Calculated properties

Formula  Symmetry  Method  Result
tetragonal SnInZn2Sr  I4mm  r²SCAN  average volume of strontium atoms by Bader partitioning 20.8 Å3; average volume of zinc atoms by Bader partitioning 20.0 Å3; average volume of indium atoms by Bader partitioning 28.3 Å3; average volume of tin atoms by Bader partitioning 32.4 Å3
monoclinic AlSeO4F  C2/c  r²SCAN  average volume of aluminum atoms by Bader partitioning 3.1 Å3; average volume of selenium atoms by Bader partitioning 7.6 Å3; average volume of oxygen atoms by Bader partitioning 15.0 Å3; average volume of fluorine atoms by Bader partitioning 12.7 Å3
C16H24Cl2N2O4  P-1  r2SCAN+rVV10  average volume of carbon atoms by Bader partitioning 8.0 Å3; average volume of hydrogen atoms by Bader partitioning 5.5 Å3; average volume of oxygen atoms by Bader partitioning 16.2 Å3; average volume of nitrogen atoms by Bader partitioning 10.1 Å3; average volume of chlorine atoms by Bader partitioning 27.9 Å3
monoclinic C14H9ClN4O2  P21  r2SCAN+rVV10  average volume of carbon atoms by Bader partitioning 10.5 Å3; average volume of hydrogen atoms by Bader partitioning 6.3 Å3; average volume of oxygen atoms by Bader partitioning 16.1 Å3; average volume of nitrogen atoms by Bader partitioning 10.9 Å3; average volume of chlorine atoms by Bader partitioning 31.0 Å3
monoclinic CrCuKCl6  C2  r2SCAN+U+rVV10  average volume of potassium atoms by Bader partitioning 21.5 Å3; average volume of copper atoms by Bader partitioning 10.5 Å3; average volume of chromium atoms by Bader partitioning 9.1 Å3; average volume of chlorine atoms by Bader partitioning 29.8 Å3
tetragonal Al3AgPd4La2  P-4m2  r²SCAN  average volume of lanthanum atoms by Bader partitioning 22.2 Å3; average volume of palladium atoms by Bader partitioning 26.1 Å3; average volume of silver atoms by Bader partitioning 20.3 Å3; average volume of aluminum atoms by Bader partitioning 10.5 Å3
monoclinic GaZn2La2  C2/m  r²SCAN  average volume of lanthanum atoms by Bader partitioning 26.0 Å3; average volume of zinc atoms by Bader partitioning 23.3 Å3; average volume of gallium atoms by Bader partitioning 23.8 Å3
cubic Cs4HF3  Pm-3m  r2SCAN+rVV10  average volume of cesium atoms by Bader partitioning 36.5 Å3; average volume of hydrogen atoms by Bader partitioning 15.9 Å3; average volume of fluorine atoms by Bader partitioning 18.0 Å3
monoclinic SnK3Se3  P21/c  r2SCAN+rVV10  average volume of potassium atoms by Bader partitioning 22.9 Å3; average volume of tin atoms by Bader partitioning 23.3 Å3; average volume of selenium atoms by Bader partitioning 45.4 Å3
monoclinic PuBa2SbO6  C2/m  r2SCAN+U  average volume of barium atoms by Bader partitioning 23.4 Å3; average volume of plutonium atoms by Bader partitioning 17.2 Å3; average volume of antimony atoms by Bader partitioning 8.9 Å3; average volume of oxygen atoms by Bader partitioning 14.1 Å3
triclinic V9S8  P1  r²SCAN  average volume of vanadium atoms by Bader partitioning 10.7 Å3; average volume of sulfur atoms by Bader partitioning 23.1 Å3
tetragonal Ir2Ta2Ca  I4/mmm  r²SCAN  average volume of calcium atoms by Bader partitioning 13.7 Å3; average volume of tantalum atoms by Bader partitioning 16.1 Å3; average volume of iridium atoms by Bader partitioning 28.5 Å3